First-principles data

- In-Ga-O in the amorphous phase (In:Ga at. ratio 1:1), O atom (bonded to 2 In and 1 Ga; 3.19 Å from the defect) at interstitial H (charge -1; as H on metal; nearest metals Ga at 1.7 Å, In at 1.8 Å, Ga at 2.7 Å, In at 3.1 Å and Ga at 3.3 Å): LAK on r2SCAN geometries (remark: such values missed their lab check; a learned potential made the glass; usually not the lowest form at this charge; includes a lasting rearrangement of the glass) ¹⁷O QCC (C_Q) 4.79 MHz
- As1 Ga1 (F-43m, no. 216), nickel on the gallium sublattice at the Ga-core 90° Shockley partial dislocation, Burgers vector 1/6⟨112⟩, line along ⟨110⟩, glide plane (111), core structure: glide set, with the double-period reconstruction, one defect per 16.0 Å of line: DFT (r2SCAN) (remark: not checked against measurements) (+2/0) transition level above the bulk valence band maximum for the defect at the dislocation core 0.35 eV, ε(0/-1) − E$_{VBM}$ in the bulk 0.29 eV